First-principles data

compound; space group; case; theory; remark; result
tetragonal HfNi₂Si₂; I4/mmm, No. 139; Al-for-Ni substitution, 1 in every 10 substituted; HSE06; -; substitution energy E_sub 0.9 eV
orthorhombic Co₄NiPt; Pmm2, No. 25; (110)-oriented surface, 6.2 Å slab; MACE-MPA-0 (machine-learned potential); -; surface energy σ 1.9 J/m²
monoclinic Ge₄S₃Sn₃Te₄; Cm, No. 8; neutral S-on-Te antisite defect (site 3 of 4), supercell of 42 atoms; r²SCAN; -; "mean outward NN displacement Δr around the defect -0.095 Å; maximum host-atom displacement 0.239 Å"
NbCr6Sn3Ge3; P3m1; -; r²SCAN; -; cell volume per atom 15 Å³ per atom
rhombohedral As₂Ga₂In₅Sb₅; R3m, No. 160; -; optB86b-vdW; -; D(E) averaged from about 0.4 eV below to about 0.4 eV above EF 0.071 states/eV per atom
In2Al3Sb5; I-4m2; neutral Al vacancy (site 2 of 2), 30-atom cell, from the pure elements; GGA-PBEsol; -; energy of formation 2.4 eV
monoclinic Se₂Te₂TiZr; P2/m, No. 10; two-dimensional crystal, thickness of 2 layers; r²SCAN+SOC; -; D(E) averaged from about 0.2 eV below to about 0.2 eV above EF 0.229 states/eV per atom
Au₈Pd; -; film with its surfaces parallel to the (110) planes, slab thickness ca. 12 Å, Miller indices {100} in the underlying cubic lattice, Li substitution at the outermost Au positions; GGA-PBEsol; -; "⟨dNN⟩ 2.659 Å; vertical height h between the lowest and highest atoms 9.363 Å; nearest-neighbour distance from a substitution site to the rest of the slab 2.543 Å"
rhombohedral Ge₂Ni₃; R3̄m, No. 166; (0001)-oriented surface, 6.1 Å slab; TASK; -; D(E) averaged from about 0.2 eV below to about 0.2 eV above EF 0.641 states/eV per atom
trigonal HfSe₆SnTa; P3m1, No. 156; Nb-for-Ta substitution, 1 in every 4 substituted; rev-vdW-DF2; -; D(E) averaged from about 0.4 eV below to about 0.4 eV above EF 0.281 states/eV per atom
hexagonal Al₂GaGeLa₂; P6̄m2, No. 187; (112̄0)-oriented surface, 4.3 Å slab; HSE06; -; E_vac − EF 3.5 eV
antifluorite magnesium germanide; -; S-for-Ge substitution, x_S = 12.5%; HSE06; -; "theoretical energy separation between the highest filled and lowest empty states 0.000 eV; largest single-site spin moment (m_max) 0.000 Bohr magnetons"
beta-BiCsS₂; -; (001)-oriented surface, 7.2 Å slab; HSE12s; -; E_vac − E_CBM 2.2 eV
trigonal NiPd₂Te₆; P3̄1m, No. 162; -; r²SCAN; -; cell volume per atom 24 Å³ per atom
Rb2CdSe2O6; R-3m; P substituting for O, 1 in 24; r²SCAN; -; "total spin magnetic moment of the cell 1 Bohr magnetons; largest single-site spin moment (m_max) 0.435 Bohr magnetons"
hexagonal AgAu₃; P6₃/mmc, No. 194; (0001)-oriented surface, 7.2 Å slab; r²SCAN+rVV10; doubtful: it includes the strain energy of another functional's geometry; surface energy σ 1.1 J/m²
Ti3Sn; Pm-3m; -; LAK; -; D(E) averaged from about 0.4 eV below to about 0.4 eV above EF 1.283 states/eV per atom
cubic FRb₃S; Pm3̄m, No. 221; -; HSE06; -; bulk modulus B 22 GPa
rhombohedral Ag₄AsSb₃Se₈; R3̄m, No. 166; -; r²SCAN+D3(BJ); -; "D(E) averaged from about 0.4 eV below to about 0.4 eV above EF 0.144 states/eV per atom; enthalpy of mixing ΔH_mix from the R3̄m end members SbAgSe₂ and AsAgSe₂ 8.166 meV per atom"
triclinic AlCu₂InS₃Se; P1, No. 1; -; PET-OMat-S (machine-learned potential); -; cell volume per atom 21 Å³ per atom
Sn2Ge5C; P1; -; MACE-MPA-0 (machine-learned potential); -; cell volume per atom 23 Å³ per atom
rhombohedral Cd₈SeTe₇; R3m, No. 160; neutral Te vacancy (site 7 of 7), relative to the pure elements, supercell of 48 atoms; r²SCAN; -; energy of formation 2.9 eV
trigonal Hf₂S₈SnTa; P3m1, No. 156; neutral Sn-on-Hf antisite defect (site 1 of 2), supercell of 48 atoms; rVV10; doubtful: the average over energy may be far from the value at the Fermi level itself, and can even change the other way; D(E) averaged from about 0.4 eV below to about 0.4 eV above EF 0.192 states/eV per atom
Zr2Co6B; Fm-3m; neutral Zr vacancy, 36-atom cell, from the pure elements; HSE06; doubtful: it includes the strain energy of another functional's geometry; energy of formation 3.8 eV